{"compound": "Ra2SrPo3", "space_group": "P-3m1", "system": "(10-10) surface, 13.1 Å film", "method": "HSE06", "remark": "doubtful: the cell's symmetry or starting geometry may have kept it from a lower structure", "conduction band minimum below the vacuum level [eV]": 2.9}
{"compound": "SrCo2Sb2", "space_group": "I4/mmm, tetragonal", "method": "PBEsol", "remark": "without LO-TO splitting", "maximum zone-center phonon frequency (no LO-TO splitting) [cm⁻¹]": 243}
{"compound": "Ta6OsRu", "space_group": "P4/mmm", "method": "mBEEF", "computed energy gap [eV]": 0.0}
{"compound": "Pd12AuIn3", "space_group": "P4/mmm, tetragonal", "method": "optB88-vdW", "density of states within about 0.4 eV of the Fermi energy [states/eV per atom]": 0.805}
{"compound": "Ta2Te3", "system": "I substituting for Te (site 1 of 3) in a sheet, 1 in 18", "method": "TM", "remark": "doubtful", "electron work function [eV]": 4.2}
{"compound": "Mg2Cd3S4Te", "space_group": "R3m, rhombohedral", "system": "(11-20) face, 6.3 Å thick", "method": "HSE06", "mean NN distance [Å]": 2.476, "film thickness (nucleus to nucleus) [Å]": 5.015, "minimum nearest-neighbour distance [Å]": 2.367}
{"compound": "Zr5Te4", "space_group": "I4/m, tetragonal", "system": "(101) face, 14.3 Å thick", "method": "SG4", "density of states within about 0.2 eV of the Fermi energy [states/eV per atom]": 0.799}
{"compound": "Mg2AgGaSe2S2", "space_group": "Fmm2, orthorhombic", "method": "r2SCAN", "average electron effective mass [m_0]": 0.21}